Simulation summary

Q: What does RPBE//r2SCAN+rVV10 give for the reaction O-GaMe2* + H2O → O-GaMe(OH)* + CH4 (co-reactant's ligand exchange; following O-H* + GaMe3 → O-GaMe2* + CH4; the grafted Ga is bonded to two O of the surface) on amorphous InGaZnO$_4$ with a surface OH concentration of 6.9 per nm² (lateral cell area of 1.16 nm²) (remark: not checked against measurements; one patch of a glass that a learned potential made)?
A: The adsorption energy before reaction (negative if bound) is -0.20 eV and the reaction energy (from the separated reactants to the separated products, at the best site found) is -1.12 eV.

Q: What does r2SCAN meta-GGA give for a Ga DB backed by three N atoms near the interface of SiO$_2$ with the polar faces of Al$_{0.25}$Ga$_{0.75}$N (0.6 Å into the Al0.25Ga0.75N from interface 1, the metal face, (0001), of Al0.25Ga0.75N against SiO2, total charge 0, reaction: Ga• + HF → Ga-F + H) (remark: one path at one site in one model; the released atom ends up bonded, not free; an end point may not be fully relaxed; a doubtful saddle; no saddle lies above both ends; more than one step, with one saddle converged; the path dips below its end; only H's modes are counted; not checked against measurements)?
A: The zero-point correction to the forward barrier (with hydrogen) is 0.000 eV, the zero-point correction to the forward barrier (with deuterium) is 0.000 eV, the zero-point correction to the reverse barrier (with hydrogen) is -0.005 eV, the zero-point correction to the reverse barrier (with deuterium) is -0.004 eV, the zero-point correction to the reaction energy (with hydrogen) is 0.005 eV and the zero-point correction to the reaction energy (with deuterium) is 0.004 eV.

Q: What does transition-state theory on r2SCAN+rVV10 give for the reaction (O)2Hf(NEtMe)2* + H2O → (O)2Hf(NEtMe)(OH)* + HNEtMe (co-reactant's ligand exchange; following O-H* + Hf(NEtMe)4 → O-Hf(NEtMe)3* + HNEtMe and then O-H* + O-Hf(NEtMe)3* → (O)2Hf(NEtMe)2* + HNEtMe; the grafted Hf is bonded to two O of the surface) on amorphous SiO$_2$ with a surface OH concentration of 4.1 per nm² (lateral cell area of 1.45 nm²) (remark: this method missed its lab check on barriers; one patch of a glass that a learned potential made; the products lie above the transition state; the reference surface relaxed to a lower form)?
A: The log10 of the rate constant of crossing the barrier in s⁻¹ (from the adsorbed state, 100 °C) is 10.8, the log10 of the rate constant of crossing the barrier in s⁻¹ (from the adsorbed state, 200 °C) is 11.2, the log10 of the rate constant of crossing the barrier in s⁻¹ (from the adsorbed state, 300 °C) is 11.4 and the log10 of the rate constant of crossing the barrier in s⁻¹ (from the adsorbed state, 400 °C) is 11.5.

Q: What does r2SCAN+rVV10 give for the reaction Hf(MeCp)2Me(OMe) → C14H19HfO* + H* (by C-H scission; Hf(MeCp)2Me(OMe) = methoxo(methyl)bis(methylcyclopentadienyl)hafnium) on bare copper(111) (slab cell with a surface area of 1.48 nm²) (remark: not checked against measurements)?
A: The reaction energy (from the separated reactants to the adsorbed products, with the surface annealed) is -1.23 eV.

Q: What does LAK on r2SCAN geometries give for Si$_3$Ge (space group P-4m2) with 4.17% of the Si atoms replaced by In (1.5×10²¹ cm⁻³) (ordered alloy, periodic array of neutral dopants, site beside 2 Si and 2 Ge, at the undoped r2SCAN lattice, site symmetry mm2, no spin-orbit coupling) (remark: not checked against measurements; another form is close in energy, and other methods may prefer it; the band is ill-defined at some k-points)?
A: The spectral weight kept by the unfolded band (at the Fermi surface) is 65 %, the share of the band on In (at the Fermi surface) is 12 % and the share of the band on the replaced atom before doping (at the Fermi surface) is 2.8 %.

Q: What does optB86b-vdW on r2SCAN geometries give for Zn$_\text{Al}$ in ruthenium monoaluminide (Pm$\bar{3}$m) (chemical potentials bounded by the elemental phases or spontaneous vacancy formation, competing compounds not considered) (remark: not checked against measurements)?
A: The solution energy (Ru-rich, Zn from bulk Zn) is 0.37 eV and the solution energy (Al-rich, Zn from bulk Zn) is 1.63 eV.

Q: What does HSE06 on r2SCAN+rVV10 geometries give for a free-standing (010) film of 6 cation layers cut from monoclinic (P21/c) Hf0.5Zr0.5O2 (Hf and Zr in alternate planes, with 2 HF taken up on each face per 27 Å² cell) (remark: not checked against measurements)?
A: The surface energy (mean of both faces, relative to the crystal and free HF at 0 K) is -0.8 J/m2, the energy relative to the bulk monoclinic (P21/c) phase and free HF at 0 K is -231.5 meV per cation and the energy change from the bare film (per HF taken up, negative if favorable) is -1.818 eV.

Task: estimate the B2GP-PLYP-D3(BJ)//ωB97X-D3(BJ) result for the gas-phase dissociative electron attachment e⁻ + ZrCl3(NHMe) → ZrCl3 + NHMe⁻ (remark: not checked against measurements).
Answer: thermochemical threshold energy at 0 K 3.77 eV

Q: What does r2SCAN ΔSCF on HSE06 geometries give for an O atom (bonded to 2 Si at 1.60 to 1.65 Å with an angle of 129°; 3.4 Å from the defect's centre; 1.4 Å into the amorphous SiO2 from the interface) at a Si dangling bond (backed by three Si, a model of the Pb1 centre) (charge -1; 0.4 Å into the Si from the interface) in a stack of SiO$_2$/Si(001) interface (remark: atoms' shifts narrowly missed their lab check; one small model of the interface)?
A: The core-level O 1s binding-energy shift (relative to the same atom without the defect) is -0.80 eV.

Task: estimate the r2SCAN meta-GGA result for C on O's site next to Sc on Hf's site in monoclinic HfO2 (P21/c) (charge +2, at a 3-fold site of O, C1 symmetry, local vibrational mode: the highest of 2, mainly a stretch of O-C).
Answer: share of the mode's kinetic energy (on the defect's C) 0.62, share of the mode's kinetic energy (on an O 1.37 Å from the defect's C) 0.34 and share of the mode's kinetic energy (on an O 1.44 Å from the defect's C) 0.03

Q: What does rev-vdW-DF2 give for β-platinous iodide (P2$_1$/c)?
A: The highest phonon frequency, without LO-TO splitting is 191 cm-1, the zero-point energy is 0.019 eV/atom and the vibrational entropy at 298 K per mole of formula units is 142.7 J/(mol K).

Q: What does transition-state theory on r2SCAN+rVV10 give for the reaction MoCl5 → MoCl4* + Cl* at a full inhibitor layer of 1,3-diisopropylimidazol-2-ylidene (bound by IiPr → C9H15N2* + ½ H2; 1.3 per nm²), less one molecule per cell, on bare W(110) (1.48 nm² cell, gas at 10 Pa) (remark: not checked against measurements; from a constrained structure, not a true saddle; with estimated vibrations)?
A: The log10 of the net rate per site in s⁻¹, ignoring competing reactions (250 °C) is 4.1, the log10 of the net rate per site in s⁻¹, ignoring competing reactions (400 °C) is 4.1 and the log10 of the net rate per site in s⁻¹, ignoring competing reactions (550 °C) is 4.0.

Q: What does r2SCAN+rVV10 give for polar orthorhombic (Pca21) ZrO2 with Ga on 6.25% of the cation sites and compensating vacancies on 1.56% of the O sites ((001) film at +1% biaxial strain, one quasi-random Zr30Ga2O63 cell, single domain, axis 1 the long one and 3 along the polarization as counted from fluorite) (remark: not checked against measurements)?
A: The piezoelectric constant e33 is -1.57 C/m², the piezoelectric constant e31 is -1.80 C/m², the piezoelectric constant e32 is -1.95 C/m², the piezoelectric constant e15 is -0.30 C/m² and the piezoelectric constant e24 is 0.93 C/m².

Task: estimate the r2SCAN meta-GGA result for substitutional carbon (C_O) near the interface in an amorphous Al$_2$O$_3$-on-InGaZnO$_4$ stack, both layers amorphous (a-InGaZnO$_4$ side of interface 1, d = 1.2 Å) (remark: one site in one model; one charge is only metastable; includes a wider rearrangement of the stack; the same calculation in HSE06 missed its lab check).
Answer: transition level above valence band of amorphous InGaZnO4 (+4/+3) 3.17 eV

Q: What does r2SCAN+rVV10 give for a parallel bilayer of SnS2 on H-MoTe2 sliding from AbA BcA to AbA CaB stacking (sites lettered from the bottom, anions in capitals, strained to a common lattice) (remark: not checked against measurements; rough, as the gap is nearly or fully closed)?
A: The change in the electrostatic potential step (vacuum above minus below) is 168.0 mV, the switchable 2D polarization (half the magnitude of the change in the vertical dipole per area) is 0.744 pC/m, the interlayer binding energy (in AbA BcA stacking) is 19.07 meV/Å², the sliding barrier (out of AbA BcA stacking) is 29.93 meV per unit cell, the sliding barrier per area (out of AbA BcA stacking) is 2.678 meV/Å² and the sliding barrier (out of AbA CaB stacking) is 5.52 meV per unit cell.

Q: What does r2SCAN + T-matrix and Boltzmann transport give for Cd on C's site in C (Fd-3m) (charge +1, 3 unpaired electrons, no free-carrier scattering, 1e20 defects/cm³) (remark: this method missed its lab check on dopants that give free carriers; leaves out scattering by the defect's spin or reorientation)?
A: The reduction of the lattice thermal conductivity at 300 K is 79 % and the added thermal resistivity at 300 K is 1.6 m K/kW.

Task: estimate the DLPNO-CCSD(T)/CBS//B3LYP-D4 plus ωB97M-V/SMD solvation result for F⁻-induced Ge–Si bond scission in the SiGe model cluster Ge(OH)$_3$-SiH$_3$ in water (3 additional explicit water molecules, 1 M etchant, associative mechanism) (remark: this method missed its lab check).
Answer: Gibbs energy of the reactant complex relative to the separated reactants (25 °C) 27.0 kJ/mol, Gibbs energy of the first transition state relative to the separated reactants (Ge-F forms, 25 °C) 45.5 kJ/mol, Gibbs energy of the first intermediate relative to the separated reactants (adduct, 25 °C) 43.1 kJ/mol, Gibbs energy of the second transition state relative to the separated reactants (Ge-Si breaks, 25 °C) 152.6 kJ/mol, Gibbs energy of the second intermediate relative to the separated reactants (with the bond broken and a new group on the center, 25 °C) 140.6 kJ/mol and Gibbs energy of the third transition state relative to the separated reactants (H transfer, 25 °C) 142.8 kJ/mol

Task: estimate the transition-state theory on r2SCAN+rVV10 result for the reaction O-H* + WOCl4 → O-WOCl3* + HCl on OH-terminated amorphous Al$_2$O$_3$ (7.2 OH nm⁻²) (surface cell area 1.11 nm², p = 10 Pa) (remark: this method missed its lab check on sticking probabilities; a higher saddle may lie on the way; one patch of a glass that a learned potential made; other bonds change too; the slab has a lower form).
Answer: log10 of the reverse rate constant in s⁻¹ (250 °C) 8.4 and log10 of the reaction probability per collision (250 °C) 0.0

Q: What does r2SCAN meta-GGA give for monoclinic (P21/c) ZrO2 with La on 12.5% of the cation sites and compensating vacancies on 3.12% of the O sites, with the dopants clustered on neighbouring sites (supercell of Zr$_{28}$La$_4$O$_{62}$, σ$_{ij}$ = 0 for all components) (remark: not checked against measurements; a more distorted form of the stress-free monoclinic phase is lower)?
A: The mean optical permittivity is 4.74.

Q: What does HSE06 on r2SCAN geometries give for a Zn atom (bonded to 5 O; 2.68 Å from the defect) at interstitial H (charge +1; as a hydroxyl; nearest metals Zn at 2.4 Å, Ga at 2.5 Å, Zn at 2.7 Å, Zn at 2.7 Å and Zn at 2.7 Å) in a-In–Ga–Zn–O with cation ratio In:Ga:Zn = 1:1:4 (remark: such values missed their lab check; a learned potential made the glass; includes a lasting rearrangement of the glass)?
A: The quadrupole coupling C_Q of ⁶⁷Zn is -19.4 MHz.

Q: What does PBEsol ΔSCF on r2SCAN+rVV10 geometries give for a C atom (bonded to 3 H and C; one of 2 alike) of intact adsorbed Ru(EtCp)2 on clean (111) surface of rhodium (surface coverage 1.01 nm⁻²) (remark: not checked against measurements; partly dissociated, with a bond stretched by over 18%)?
A: The core-level C 1s binding-energy shift (relative to C bonded to 3 H and C in gaseous Ru(EtCp)2, after adding the adsorbate-free surface's work function) is -0.76 eV.

Task: estimate the ωB97M-V/SMD//B3LYP-D4 result for the first intermediate in the aqueous cleavage of the Si-Si bond of SiH2-SiH2 in the ring SiH2(SiH2)3 (a cluster model of amorphous silicon) by HF2⁻ (3 further explicit waters, etchant at 1 mol/L, associative path; at this point: adduct).
Answer: Si-Si Wiberg bond order (bond to the leaving group) 0.96, intrinsic atomic orbital charge on the central Si 0.48 e, intrinsic atomic orbital charge on the leaving Si 0.16 e and Si-F Wiberg bond order (new bond) 0.25

Task: estimate the TASK result for interstitial C near the SiO$_2$/4H-SiC interfaces on both polar faces (4H-SiC(0001) Si-face/SiO$_2$ interface 1, site 6.8 Å on the 4H-SiC side, 1 C and 2 Si bonds at charge +2 vs. 1 C and 3 Si bonds at charge -2) (remark: one site in one model; the same calculation in HSE06 missed its lab check).
Answer: effective correlation energy U (charge 0) 0.78 eV and effective correlation energy U (charge -1) 0.21 eV

Q: What does HSE06 on r2SCAN geometries give for the perfect 60° dislocation in AlSb (F-43m) (Burgers vector 1/2⟨110⟩, line along ⟨110⟩, glide plane (111), core structure: glide set, with a 5/7 ring and a single period, dipole array with cores 21 Å apart) (remark: this method missed its lab check)?
A: The highest filled level above the bulk valence band (over both cores, with a bulk gap of 1.79 eV) is 0.24 eV and the lowest empty level above the bulk valence band (over both cores, with a bulk gap of 1.79 eV) is 1.22 eV.